Task: estimate the HSE result for elpasolite K2LiScF6 in Fm-3m.
Answer: cell volume per atom 13.7 A^3/atom